Computed values

| compound | space group | case | method | remark | result |
|---|---|---|---|---|---|
| monoclinic calcium silver gallium nitride Ca2AgGaN (001) surface | P21/m | d_slab = 7.4 Å | HSE12s | - | near-Fermi-level density of states (DOS, window half-width ≈ 0.2 eV) 0.259 states/eV per atom |
| trigonal hafnium palladium phosphide HfPd2P2 (11-20) surface | P-3m1 | d_slab = 5.8 Å | r²SCAN | - | WF 4.72 eV |
| hafnium tin selenide Hf2SnSe6 | - | Pb at the Sn position in a sheet, substituted fraction x = 1/4 | HSE06 | - | calculated widest band gap in the vicinity of the Fermi level 0.709 eV; calculated HOMO-LUMO gap 0.563 eV |
| trigonal Mg-Au-Zn-Al compound MgAu2ZnAl | P3m1 | - | HSE06 | doubtful: it includes the strain energy of another functional's geometry | enthalpy of formation -0.42 eV atom⁻¹ |
| monoclinic niobium silicide Nb6Si5 | C2/c | neutral Si vacancy (next to 8 Nb and 2 Si), supercell of 44 atoms | r²SCAN | - | near-Fermi-level density of states (DOS, window half-width ≈ 0.4 eV) 0.512 states/eV per atom |
| Mg4TeSeS10 | P-1 | - | PET-OMat-S (machine-learned potential) | - | bulk modulus B0 38 GPa |
| tetragonal V-Mo compound V8Mo (100) surface | I4/mmm | d_slab = 13.4 Å | LDA | - | near-Fermi-level density of states (DOS, window half-width ≈ 0.2 eV) 1.296 states/eV per atom |
| monoclinic BaMnAs2O8 (110) surface | C2/m | d_slab = 8.9 Å | r²SCAN | not the ground state | valence band maximum below the vacuum level 6.56 eV |